Simulation summary

1. the aqueous cleavage of the Sn-O bond of Sn(OH)3-OSn(OH)2CH3 (a cluster model of a tin-oxo resist) by HF2⁻, 3 further explicit waters, etchant at 1 mol/L, a path on which the metal first binds the new group: B3LYP-D4/C-PCM (remark: this method missed its lab check; the metal has fewer neighbors than in many solids, so may react far more easily than its film; the metal may hold too few waters; ωB97M-V's barriers on metals are below measured ones; forms with a further bridge, which can be much lower, were left out) free energy rise between the two structures that determine the ωB97M-V barrier (25 °C) 47.9 kJ/mol
2. amorphous Ga-Zn-O with Ga:Zn = 5:1, O atom (bonded to 3 Ga at 1.90 to 1.91 Å), pristine structure from quench run 3: DFT (r2SCAN) (remark: such values missed their lab check; a learned potential made the glass) ¹⁷O C_Q 5.30 MHz, asymmetry parameter η of the electric field gradient tensor 0.27
3. bare (110) face of In₀.₅Ga₀.₅As, O atom (bonded to H and C, and to Ga of the surface) of intact adsorbed MeOH, adsorbed at an areal density of 0.69/nm²: PBEsol ΔSCF on r2SCAN+rVV10 geometries (remark: its lab check passed, but had no case like this; the alloy is an ordered stand-in) binding energy Eb of the oxygen 1s level with respect to the vacuum level of the surface without adsorbates (calibrated to one measured line) 538.30 eV
4. bare CoSi₂(111) slab whose topmost trilayer is Si–Co–Si, surface Si atom (bonded to 3 Co and 2 Si, and to Cl of the adsorbate; level with the adsorbate-free surface's top heavy atom) beside intact adsorbed MoOCl4, adsorbed at an areal density of 0.91/nm²: RPBE ΔSCF on r2SCAN+rVV10 geometries (remark: its lab check passed, but had no case like this; partly dissociated, with a bond stretched by over 18%; at best metastable, as a reacted form is lower) BE(Si 2p3/2) relative to the Fermi edge with single-line experimental calibration 99.59 eV, silicon 2p3/2 core-electron binding energy shift (ΔCEBE) from the same level in the substrate 0.10 eV
5. C replacing Ga near the interface of SiO₂ on the polar GaN surfaces, 3.7 Å deep in GaN, interface 1, Ga-face (0001) GaN/SiO₂: TASK (remark: one site in one model; shallow levels aren't counted) thermodynamically stable charge state for EF at the GaN valence band maximum 1 e, lowest-energy charge state with the Fermi level at the GaN CBM -1 e
6. reaction of H₂SO₄ with Ga(OH)₂(H₂O)–NHGa(OH)₂(H₂O) (model compound for GaN) that cleaves the Ga–N linkage in aqueous solution, explicit solvation by 3 extra waters, 1 molar etchant in preassociated form, bond from metal to entering group formed first: ωB97M-V/SMD//B3LYP-D4 (remark: this method missed its lab check; the metal has fewer neighbors than in many solids, so may react far more easily than its film; the metal may hold too few waters; ωB97M-V's barriers on metals are below measured ones; forms with a further bridge, which can be much lower, were left out) in vacuo electronic energy contribution to the free energy of activation at 25 °C 29.8 kJ/mol, continuum solvation contribution to the Gibbs energy of activation at 25 °C 66.2 kJ/mol, zero-point correction to the Gibbs free energy barrier at 25 °C -11.4 kJ/mol, thermal correction to ΔH‡ at 25 °C (ZPE not included) 2.5 kJ/mol, entropic contribution (−TΔS‡) to the Gibbs free energy of activation at 25 °C -6.8 kJ/mol
7. elementary step RuH₂(PF₃)₄* → RuH(PF₃)₄* + H* at the Al/Ru-terminated (110) surface of RuAl: harmonic transition-state theory on r2SCAN+rVV10//rev-vdW-DF2 (remark: the same calculation in rev-vdW-DF2 missed its lab check on barriers; a pose with a barely broken bond is lower; an earlier saddle may be higher; the slab's lower magnetic state isn't used; further bonds break past the saddle) log10 k_fwd (s⁻¹) at 200 °C 13.0, log10 k_fwd (s⁻¹) at 300 °C 13.1, log10 k_fwd (s⁻¹) at 400 °C 13.1
8. Ga₂O₃ (amorphous), reaction Ga-O + HF → Ga-F + H-O of one molecule with one Ga-O bond, single 1.79 Å bond picked for low TS energy, attacked Ga 4-fold coordinated by O, leaving O 2-fold coordinated by Ga, bond angle at that O 103°: r2SCAN+rVV10 (remark: not checked against measurements; a learned potential made the glass; the search is unsure in glasses with a metal) insertion energy of the intact molecule from the gas phase to a site beside the bond in the empty glass -0.84 eV
9. the reaction Si2H6* → 2 SiH3* on Co/Si-terminated CoSi(100) precovered with 13.7 Si per nm², 1.17 nm² cell: optB88-vdW//rev-vdW-DF2 (remark: the same calculation in rev-vdW-DF2 missed its lab check on clean surfaces' barriers) activation energy from the adsorbed reactant 1.05 eV, reverse activation barrier from the separately adsorbed products 2.35 eV, energy of the activated complex relative to the reactant in the gas phase 0.57 eV
10. rutile GeO₂ (P42/mnm) with Nb at 2.08% of the Ge positions and a dopant density of 7.5 × 10²⁰ /cm³, periodic dopants in charge state q = 0, undoped lattice parameters from r2SCAN, w/o SOC: DFT (r2SCAN) (remark: not checked against measurements) total spin moment per impurity 0.99 μ_B, local spin moment m_Nb 0.75 μ_B, spin magnetic moment on the atoms coordinating Nb -0.05 μ_B
11. hydroxylated w-ZnO(0001) with a bridging OH coverage of 5.6 nm⁻², I atom (bonded to Si; accepting an H bond from O) of intact adsorbed SiH2I2, adsorbed at an areal density of 0.92/nm²: HSE06 ΔSCF on r2SCAN+rVV10 geometries (remark: not checked against measurements; the slab has an unscreened polarization field; at best metastable, as a reacted form is lower; a bond of the surface opens) I 3d5/2 binding energy shift relative to I bonded to Si in gas-phase SiH₂I₂ -4.87 eV
12. Co (cobalt) (space group P6₃/mmc), under equibiaxial tensile strain in the (101̄0) plane, relaxed along the normal: DFT (r2SCAN) (remark: not checked against measurements; the functionals may not fail in the same way; this functional wrongly puts hcp cobalt above fcc, which may make its peak early; in PBEsol an instability sets in before the peak; the crystal gives way abruptly) first-peak true stress of the perfect crystal in biaxial tension 5.68 GPa, biaxial engineering strain ε_peak corresponding to the peak stress 2.2 %
13. wurtzite gallium nitride (space group P6₃mc), Re on the Ga site (ReGa), charge 0, atom: Ga with 4 N at 1.95 to 1.99 Å, 5.0 Å from the defect: PBEsol ΔSCF on r2SCAN geometries (remark: such values missed their lab check, which had only other elements; less sure, as charge may have moved towards the hole) Ga 2p core-level shift relative to the perfect crystal 0.11 eV
14. C (space group Fd-3m), As on C's site next to interstitial C, charge 0, spin 1/2, about Cs symmetry, nucleus: C with 4 C at 1.50 to 1.56 Å, 2.17 Å from the atom with the most spin, mean of 2 alike: DD-PBE0 on HSE06 geometries (remark: its atoms moved far from the named sites) ¹³C isotropic hyperfine parameter a_iso 42.7 MHz, dipolar ¹³C hyperfine coupling constant T (A∥ = a_iso + 2T) 3.90 MHz, ∫(ρ↑ − ρ↓) dV over the atom's Voronoi cell 0.034 electrons
15. Pbcn HfO₂ (010) slab in vacuum (6 cation layers), reference cell for hkl: 4.9 × 5.7 × 5.2 Å, adsorbate loading per face: 1 H₂O per 25 Å²: r2SCAN+rVV10 (remark: not checked against measurements; it may have no barrier to the lower form; only metastable) average nearest-neighbour bond length in cation plane 1 counted inwards from the surface (mean of upper and lower faces) 2.058 Å, average nearest-neighbour bond length in cation plane 2 counted inwards from the surface (mean of upper and lower faces) 2.081 Å, average nearest-neighbour bond length in cation plane 3 counted inwards from the surface (mean of upper and lower faces) 2.081 Å
16. (101)-oriented alpha-cristobalite SiO₂ with a silanol number of 4.9 OH/nm2 (all single silanols), reaction O-H* + SiH3Me → O-SiH2Me* + H2 (first ligand exchange), 1.63 nm² supercell: rev-vdW-DF2//r2SCAN+rVV10 (remark: r2SCAN+rVV10 missed its lab check on barriers) ΔE‡ relative to the adsorbed reactants 1.59 eV, transition state energy ETS referenced to the non-interacting reactants 1.29 eV, reverse barrier height measured from the adsorbed product state 2.24 eV, effective barrier with desorption included (largest climb from any state to a later one along the reaction path) 1.59 eV
17. alpha-alumina (space group R3̄c), Ca-Zr pair (CaAl–ZrAl), charge +2, spin 1, about C1 symmetry, nucleus: Zr with 6 O at 2.00 to 2.10 Å, part of the defect, 5.35 Å from the atom with the most spin: DD-PBE0 on HSE06 geometries (remark: the isotropic part lacks core polarization) ⁹¹Zr dipolar hyperfine term T (A∥ = a_iso + 2T) -0.04 MHz
18. the gas-phase ligand exchange GeCl4 + GeH4 → GeHCl3 + GeH3Cl: r2SCAN-D4//ωB97X-D3(BJ) (remark: not checked against measurements) Δ‡H at 298 K (singlet PES, referenced to separated reactants) 168.2 kJ/mol
19. HBr-treated amorphous InGaZnO₄ (bare before treatment, 6.0 HBr/nm² adsorbed), removal of one surface atom as InBr3(g), 1.16 nm² surface cell: r2SCAN+rVV10 (remark: not checked against measurements; a rebuilt layer, which a real surface needn't reach; an upper bound; one patch of a glass that a learned potential made) ΔE_rem (minimum over sites found, any ligands supplied by the surface) 4.85 eV
20. amorphous In-Ga-O with In:Ga = 1:1, Ga atom (bonded to 4 O; to 5 O without the defect; 2.22 Å from the defect) at an O vacancy with one H 3.4 Å away (charge -1; as H on metal; the missing O was bonded to 3 In and 1 Ga; the metals nearest to the vacant site are In at 1.5 Å, In at 2.0 Å, Ga at 2.2 Å, In at 3.3 Å and Ga at 3.6 Å): HSE06 on r2SCAN geometries (remark: such values missed their lab check; a learned potential made the glass; metals trap two of the electrons, and in HSE06 such forms are almost never as stable as charge +1) C_Q(⁷¹Ga) 19.4 MHz
21. gaseous RhCp(CO)(PMe3), name: carbonyl(cyclopentadienyl)(trimethylphosphine)rhodium: G0W0@ωB97X-D3(BJ)//ωB97X-D3(BJ) (remark: not checked against measurements) binding energy of occupied level 7 counted down from the HOMO, degenerate levels counted once 10.9 eV, binding energy of occupied level 8 counted down from the HOMO, degenerate levels counted once 12.2 eV, binding energy of occupied level 9 counted down from the HOMO, degenerate levels counted once 12.9 eV, binding energy of occupied level 10 counted down from the HOMO, degenerate levels counted once 13.2 eV, binding energy of occupied level 11 counted down from the HOMO, degenerate levels counted once 13.7 eV, binding energy of occupied level 12 counted down from the HOMO, degenerate levels counted once 13.9 eV
22. Mo migration along the coincidence-lattice interface of Rh(111) with Si-terminated 3C-SiC(111), 4:3 surface unit cells, twist angle 30°, in-plane strain in SiC of 0.7% and 0.7%: RPBE (remark: the same calculation in r2SCAN missed its lab check; an idealized interface) diffusion activation energy along [1̄01], including any defect formation 3.28 eV, diffusion activation energy along [12̄1], including any defect formation 3.28 eV, activation energy in the easiest direction minus the bulk value -0.41 eV, activation energy in the easiest direction minus the bulk value, plus the segregation energy -0.48 eV
23. amorphous In-Ga-Zn oxide (In:Ga:Zn = 1:3:2), Ga atom (bonded to 5 O at 1.85 to 2.16 Å), defect-free, quenched sample 8: DFT (r2SCAN) (remark: such values missed their lab check; a learned potential made the glass) C_Q(⁷¹Ga) 16.5 MHz, asymmetry parameter η of the electric field gradient tensor 0.66
24. SiH3 adsorbed on Ru/Si-terminated CsCl-type RuSi(110) precovered with 3.1 PF3 per nm², surface cell area 0.97 nm²: optB88-vdW//rev-vdW-DF2 (remark: the same calculation in rev-vdW-DF2 missed its lab check on clean surfaces) formation energy ΔEf with respect to gaseous SiH₄ and H₂ -1.09 eV, ΔE_ads relative to the clean surface (positive = weaker adsorption) 0.12 eV
25. Ni₂Si (dinickel silicide) (space group Pnma), Ga impurity, chemical potentials bounded by the elemental phases or spontaneous vacancy formation, competing compounds not considered: optB86b-vdW on r2SCAN geometries (remark: not checked against measurements; this route is in doubt) equilibrium activation energy for diffusion by the interstitial mechanism, relative to its most stable site (Ni-rich limit) 5.81 eV, equilibrium activation energy for diffusion by the interstitial mechanism, relative to its most stable site (Si-rich limit) 4.20 eV
26. AlCl₃/Al-terminated θ-CuAl₂(001) with 2.2 acac nm⁻² preadsorbed, 1.83 nm² cell, acac: acetylacetonate: optB88-vdW//rev-vdW-DF2 (remark: the same calculation in rev-vdW-DF2 missed its lab check on clean surfaces; the surface itself rearranges; the layer rearranges into a lower form than its reference; the clean surface's cell may differ in width) ΔE_ads relative to the clean surface (positive = weaker adsorption) -0.06 eV
27. BN (boron nitride) (space group F4̄3m), B interstitial (Bᵢ), charge -1, Cs but nearly C2v symmetry, local vibrational mode: the 2nd highest of 3, mostly of atoms other than the defect's B: DFT (r2SCAN) change in harmonic wavenumber when the defect's boron-11 atom is replaced by boron-10 1.2 cm-1, ν_harm(¹⁵N) − ν_harm(¹⁴N) for substitution of one N at a distance of 1.32 Å from the defect B -28.1 cm-1
28. rhombohedral yttrium oxyfluoride (space group R3̄m), As on the O site (AsO): r2SCAN with HSE06 band edges (remark: a charge may not be stable; the host's gap may be too narrow; this method missed its lab check) (0/+1) charge transition level above the VBM 3.17 eV, (0/+1) charge transition level below the CBM 3.47 eV, (-1/0) charge transition level above the VBM 3.38 eV, (-1/0) charge transition level below the CBM 3.26 eV
29. reaction Al(N(CH3)2)Br2* → Al(N(CH3)2)Br* + Br* on Al-terminated D023-ZrAl3(110): r2SCAN+rVV10//rev-vdW-DF2 (remark: this method puts whole depositions too far uphill) ΔrE for separately adsorbed species -0.07 eV
30. Mo (molybdenum) (space group Im3̄m), (100) cleavage with Re replacing Mo atoms at the fracture plane, 2.52 Re atoms/nm² (1 per 4 primitive surface cells), charge-neutral supercell, cleaved between atomic layers 1.58 Å apart: DFT (r2SCAN) (remark: r2SCAN probably overstates the clean faces' magnetism) unrelaxed cleavage energy at full separation 7.677 J/m2
31. cubic SrTiO₃ (Pm-3m) with Cl at 4.17% of the O positions and a dopant density of 2.1 × 10²¹ /cm³, periodic dopants in charge state q = 0, undoped lattice parameters from r2SCAN, w/o SOC: DFT (r2SCAN) (remark: the same calculation in HSE06 missed its lab check; forms that distort the whole host were lower) calculated band gap change of the undoped host at the same electron concentration in a jellium background 0.177 eV, m*e,opt of the undoped host at matched carrier density with jellium compensation 0.790 m_e, unscreened free-carrier plasma energy of the undoped crystal with as many electrons and a uniform neutralising background 1.91 eV
32. third transition state in the aqueous cleavage of the Mo-N bond of MoO2(OH)-NHMoO2OH (a cluster model of the oxidised surface of a nitride of Mo) by HO2⁻ (keeping its O-O bond), 3 further explicit waters, etchant at 1 mol/L, a path on which the metal first binds the new group; at this point: Mo-N breaks: B3LYP-D4/C-PCM Mo–N(leaving group) distance 3.295 Å, magnitude of the imaginary frequency ν‡ 59 cm-1